compound, system, method, remark, result
a-SiO₂ (4.1 OH/nm²), "MoO2Cl2 adsorbed on a full inhibitor layer of ethanol (bound by EtOH + OH* → C2H5O* + H2O; 3.4 per nm²), in-plane cell area 1.45 nm², pressure of the gas 10 Pa", transition-state theory on optB88-vdW//r²SCAN+rVV10, not checked against measurements; one patch of a glass that a learned potential made; the slab has a lower form; with estimated vibrations, "log10 of the equilibrium fractional coverage by the intact molecule, ignoring reactions (400 °C) -8.0"
clean (0001) facet of Ru, "dicarbonyl(cyclopentadienyl)cobalt adsorbed on a full inhibitor layer of aniline (bound by aniline → C6H6N* + ½ H2; 1.9 per nm²), in-plane cell area 1.57 nm², pressure of the gas 10 Pa", transition-state theory on r²SCAN+rVV10, not checked against measurements; with estimated vibrations, "log10 of the equilibrium fractional coverage by the intact molecule, ignoring reactions (250 °C) 0.0"
bare W(110), "Mo(CO)6 adsorbed on a full inhibitor layer of hexanethiol (bound by HexSH → C6H13S* + ½ H2; 6.1 per nm²), less one molecule per cell,, 1.48 nm² cell, gas at 10 Pa", transition-state theory on r²SCAN+rVV10, not checked against measurements; the reference layer relaxed to a lower form; with estimated vibrations, "log10 of the equilibrium fractional coverage by the intact molecule, ignoring reactions (250 °C) -8.6"
bare Cu(111), "tricarbonyl(trimethylenemethane)ruthenium adsorbed on a full inhibitor layer of 1-octanethiol (bound by OctSH → C8H17S* + ½ H2; 6.1 per nm²), less one molecule per cell,, 1.48 nm² cell, gas at 10 Pa", transition-state theory on optB88-vdW//r²SCAN+rVV10, not checked against measurements; with estimated vibrations, "log10 of the equilibrium fractional coverage by the intact molecule, ignoring reactions (250 °C) -6.9"